DFT results

Crystal; Symmetry; Theory; Remark; Result
K2ScBO4; I-4; DFT-PBEsol; -; "directional harmonic mean hole mass ⟨1/mh*⟩⁻¹ 2.089 m0; Voigt–Reuss–Hill shear modulus 14.70 GPa; Young's modulus E in the Hill approximation 41.31 GPa; elastic modulus C11 134.4 GPa; elastic modulus C12 42.29 GPa"
InAl2B2N5; Imm2; SCAN; doubtful; directional harmonic mean hole mass ⟨1/mh*⟩⁻¹ 0.769 m0
BaO6SSe; R3; optB88-vdW; -; "directional harmonic mean hole mass ⟨1/mh*⟩⁻¹ 1.950 m0; elastic modulus C11 0.27 GPa; elastic modulus C12 -2.89 GPa; elastic modulus C13 -4.51 GPa; elastic modulus C33 11.35 GPa; elastic modulus C44 6.35 GPa"
LaO8Ta2Y; P2; MGGAC; -; directional harmonic mean hole mass ⟨1/mh*⟩⁻¹ 2.157 m0